NbO in Pm-3m, Ce_Nb, 1 out of 12 by PBEsol+U → DOS near E_F (about ±0.4 eV) 0.440 states/eV per atom
WMoSTe3 in P3m1, P substituting for S (next to 3 Mo), 1 in 6 by rVV10 → substitutional energy 1.30 eV
SiCO4 in P1 by HSE06 → atomic volume 11.9 Å3/atom
ordered Ge0.75Si0.25(110) in P21/m, 10.1 Å slab, dangling bonds saturated with H by HSE06 → ionization energy 4.88 eV